Simulation summary

## α-cristobalite SiO₂(101) slab bearing 4.9 single silanols (≡Si-OH) per square nanometer of surface, band of the O-H stretch of OH bonded to Hf and Si (one mode per cell) at the reacting site after the step Hf-O-H* + GaMe3 → Hf-O-GaMe2* + CH4 (earlier: HfCl4 binds at O-H and loses Cl as HCl, then H2O replaces the grafted group's Cl with OH, releasing HCl (three times)), in-plane cell area of 1.6 nm²
DFT-PBEsol results
remark: such values missed their lab check in r2SCAN+rVV10; the product may have lower forms
wave number (harmonic): 3433 cm-1

## β-Si₃N₄(0001) surface terminated with 6.0 NH₂ and 6.0 NH per nm², band of the N-H stretch of hydrogen-bonded NH bonded to two Si (one mode per cell) at the reacting site after the step Ru(dmbd)(CO)3 → Ru(dmbd)(CO)2* + CO (dmbd = 2,3-dimethylbutadiene), in-plane cell area of 1.5 nm²
rev-vdW-DF2 results
remark: such values missed their lab check in r2SCAN+rVV10; the product may have lower forms
wave number (harmonic): 3404 cm-1